{"formula": "hydroxylated (001) face of anatase-phase TiO2 bearing 4.7 terminal OH groups per square nanometer", "case": "O atom (in C9H21O6Ti; bonded to C and O; accepting an H bond from O) of the adsorbed product of the step O-Ti(OiPr)3* + O3 → O-Ti(OiPr)2(OCMe2-OOOH)* (earlier: Ti(OiPr)4 binds at O-H and loses OiPr as iPrOH), adsorbed at an areal density of 0.78/nm²", "xc": "PBEsol ΔSCF on r2SCAN+rVV10 geometries", "remark": "not checked against measurements; the real surface's full reconstruction is left out; the product may have lower forms", "core-level O 1s binding-energy shift (relative to O bonded to O in gaseous O3) [eV]": -3.51}
{"formula": "amorphous SiO2 surface at a coverage of 4.1 OH per nm²", "case": "O atom (in C8H11O2Si; bonded to C and Si) of the adsorbed product of the step O-H* + SiPh(OMe)3 → O-SiPh(OMe)2* + MeOH, adsorbed at an areal density of 0.69/nm²", "xc": "r2SCAN ΔSCF on r2SCAN+rVV10 geometries", "remark": "not checked against measurements; one small patch, and a learned potential made the glass; the surface is metastable, as it has a lower form; the product may have lower forms", "core-level O 1s binding-energy shift (relative to O bonded to C and Si in gaseous SiPh(OMe)3) [eV]": 0.33, "initial-state part of the O 1s shift (relative to O bonded to C and Si in gaseous SiPh(OMe)3) [eV]": 0.87, "final-state (screening) part of the O 1s shift (relative to O bonded to C and Si in gaseous SiPh(OMe)3) [eV]": -0.54}
{"formula": "SiO2/Si(001) (model 3)", "case": "O atom (bonded to 2 Si at 1.61 to 1.66 Å with an angle of 133°; 5.2 Å from the defect's centre; 1.6 Å into the amorphous SiO2 from the interface) at a regular Si-Si bond with added F (charge -1; 0.4 Å into the Si from the interface) in a stack", "xc": "HSE06 ΔSCF", "remark": "atoms' shifts narrowly missed their lab check; one small model of the interface; the passivant doesn't stay bonded at the defect; the named bond stays whole, and another breaks", "core-level O 1s binding-energy shift (relative to the same atom without the defect) [eV]": -0.66}
{"formula": "amorphous InGaZnO4 (cooled at 270 K/ps)", "case": "O atom (neighbours Ga at 1.83 Å (which has 4 O), Ga at 1.93 Å (5 O), Zn at 1.95 Å (4 O)), defect-free, quenched sample 4", "xc": "LAK ΔSCF on r2SCAN geometries", "remark": "not checked against measurements; a learned potential made the glass", "core-level O 1s binding-energy shift (relative to its element's mean in the defect-free film) [eV]": 0.52}
{"formula": "bare Mo(110) surface", "case": "O atom (bonded to C, and to Mo of the surface) of intact adsorbed benzaldehyde, adsorbed at an areal density of 0.89/nm²", "xc": "RPBE ΔSCF on r2SCAN+rVV10 geometries", "remark": "not checked against measurements", "core-level O 1s binding-energy shift (relative to O bonded to C in gaseous benzaldehyde, after adding the adsorbate-free surface's work function) [eV]": -1.92}
{"formula": "monoclinic hafnia", "case": "C at the O position, charge +4, on the O site with 3 Hf at 2.04 to 2.14 Å, atom: O with 1 C at 1.31 Å and 3 Hf at 2.22 to 2.59 Å, 1.3 Å from the defect", "xc": "r2SCAN ΔSCF", "remark": "such values missed their lab check", "core-level O 1s binding-energy shift (relative to the same site in the perfect crystal) [eV]": 4.04, "core-level O 1s binding-energy shift (relative to the mean over O's sites in the perfect crystal) [eV]": 3.80, "initial-state part of the O 1s shift (relative to the same site in the perfect crystal) [eV]": 3.70, "final-state (screening) part of the O 1s shift (relative to the same site in the perfect crystal) [eV]": 0.34}
{"formula": "bare TiN(100) surface", "case": "O atom (bonded to C, and to Ti of the surface) of intact adsorbed butanal, adsorbed at an areal density of 0.86/nm²", "xc": "RPBE ΔSCF on r2SCAN+rVV10 geometries", "remark": "not checked against measurements", "core-level O 1s binding-energy shift (relative to O bonded to C in gaseous butanal, after adding the adsorbate-free surface's work function) [eV]": -5.03}
{"formula": "amorphous In-Ga-Zn-O (In:Ga:Zn = 2:2:1)", "case": "O atom (neighbours In at 2.07 Å (which has 5 O), In at 2.09 Å (6 O), In at 2.12 Å (6 O)), defect-free, melt-quenched sample 2", "xc": "r2SCAN ΔSCF", "remark": "not checked against measurements; a learned potential made the glass", "core-level O 1s binding-energy shift (relative to its element's mean in the defect-free film) [eV]": -0.81}
{"formula": "tetragonal rutile stannic oxide", "case": "defect pair of H at an interstitial site and an O vacancy, charge +1, atom: O with 3 Sn at 2.05 to 2.10 Å, 2.6 Å from the defect", "xc": "r2SCAN ΔSCF", "remark": "such values missed their lab check; the H fills the vacancy", "core-level O 1s binding-energy shift (relative to the perfect crystal) [eV]": 0.56, "initial-state part of the O 1s shift (relative to the perfect crystal) [eV]": 0.69, "final-state (screening) part of the O 1s shift (relative to the perfect crystal) [eV]": -0.13}
{"formula": "amorphous In-Ga-Zn-O (In:Ga:Zn = 10:1:1)", "case": "O atom (neighbours In at 2.08 Å (which has 4 O), Zn at 2.09 Å (5 O), In at 2.11 Å (5 O), In at 2.52 Å (6 O)), defect-free, melt-quenched sample 3", "xc": "HSE06 ΔSCF on r2SCAN geometries", "remark": "not checked against measurements; a learned potential made the glass", "core-level O 1s binding-energy shift (relative to its element's mean in the defect-free film) [eV]": 0.03}
{"formula": "orthorhombic-phase Hf0.5Zr0.5O2 with TiN(111) top and bottom electrodes", "case": "O atom (bonded to 2 Hf at 2.02 to 2.07 Å and 1 Zr at 2.14 Å; 3.5 Å into the orthorhombic Hf0.5Zr0.5O2 from the electrode's outer plane that the polarization points away from) in a stack", "xc": "r2SCAN ΔSCF", "remark": "atoms' shifts narrowly missed their lab check; one small model of the interface; the stack's own moments are left out; the shift's zero is unsure by a few tenths of an eV", "core-level O 1s binding-energy shift (relative to the mean line 3 to 5.5 Å from the metal in the orthorhombic Hf0.5Zr0.5O2) [eV]": -0.28}
{"formula": "corundum (aluminum oxide)", "case": "interstitial Al, charge +1, atom: O with 5 Al at 1.93 to 2.20 Å, 1.9 Å from the defect", "xc": "r2SCAN ΔSCF", "remark": "such values missed their lab check", "core-level O 1s binding-energy shift (relative to the perfect crystal) [eV]": 0.85, "initial-state part of the O 1s shift (relative to the perfect crystal) [eV]": 1.12, "final-state (screening) part of the O 1s shift (relative to the perfect crystal) [eV]": -0.27}
{"formula": "monoclinic-phase (001) HfO2 on top of a-SiO2", "case": "mean line of the regular O atoms inside the amorphous SiO2 in a stack", "xc": "r2SCAN ΔSCF on HSE06 geometries", "remark": "one small model of the interface; includes this model's interface dipole", "core-level O 1s binding-energy shift (relative to the mean line inside the monoclinic HfO2) [eV]": 1.88}
{"formula": "In-Ga-O in the amorphous phase (In:Ga at. ratio 1:5)", "case": "O atom (of a hydroxyl; neighbours Ga at 1.87 Å (which has 5 O), In at 2.19 Å (5 O); H at 0.978 Å; 0.98 Å from the defect) at interstitial H (charge +1; as a hydroxyl; nearest metals Ga at 2.4 Å, Ga at 2.5 Å, In at 2.7 Å, Ga at 2.8 Å and Ga at 3.0 Å)", "xc": "LAK ΔSCF on r2SCAN geometries", "remark": "a learned potential made the glass; without the cell's charged background, about 0.2 eV higher per unit of positive charge", "core-level O 1s binding-energy shift (relative to its element's mean in the defect-free film) [eV]": 1.46}
{"formula": "tetragonal STO", "sg": "No. 140", "case": "O vacancy, charge +2, on the O site with 2 Ti at 1.96 Å and 4 Sr at 2.76 Å, atom: O with 2 Ti at 1.78 to 2.08 Å and 4 Sr at 2.78 to 2.83 Å, 3.9 Å from the defect", "xc": "PBEsol ΔSCF on r2SCAN geometries", "remark": "such values missed their lab check", "core-level O 1s binding-energy shift (relative to the same site in the perfect crystal) [eV]": 0.78, "core-level O 1s binding-energy shift (relative to the mean over O's sites in the perfect crystal) [eV]": 0.78}